Sr₂SiCO₆ [No. 155] (+3% biaxial strain in the (0001) plane, other dimensions held) was studied in PET-OMat-S (machine-learned potential), where its strain energy per atom equals 13.36 meV atom⁻¹ and its mean in-plane stress (negative in compression) equals 4.175 GPa.
Within B3LYP, In₃Ga₂P₃As₂ [No. 160] (at 1 GPa) is found to have a calculated smallest valence-to-conduction band gap at the same k-point of 1.176 eV.